{"formula": "ATO-type AlPO4 at 360 K and 2.5 bar", "case": "CF4 alone", "xc": "r2SCAN-D4", "heat of adsorption (−ΔH_ads) [kJ/mol]": 33.4}
{"formula": "SiO2 in the SSZ-35 (STF) framework at 1.5 bar and 330 K", "case": "pure SF6", "xc": "PBE-D4", "heat of adsorption (−ΔH_ads) [kJ/mol]": 45.9, "intracrystalline transport barrier [RT]": 3.46}